DFT results

scheelite-type gadolinium orthovanadate | r²SCAN | mean Bader basin volume (Gd): 13.9 Å³ | mean Bader basin volume (V): 6.9 Å³ | mean Bader basin volume (O): 13.1 Å³